Calculated properties

| Formula | Case | Functional | Remark | Saddle-point energy relative to the isolated reactants [eV] | Reaction barrier from the adsorbed state [eV] |
|---|---|---|---|---|---|
| amorphous Al2O3 surface with an OH density of 7.2 nm⁻² | reaction [C3H7O]* + MoO2Cl2 → Cl* + [C3H7O]MoO2Cl at a full inhibitor layer of isopropanol (bound by iPrOH + OH* → C3H7O* + H2O; 3.6 per nm²), 1.11 nm² supercell | r2SCAN+rVV10 | not checked against measurements; from a constrained structure, not a true saddle; one patch of a glass that a learned potential made; the constraint may raise the top; the slab has a lower form; the true top may be higher | -0.01 | 0.56 |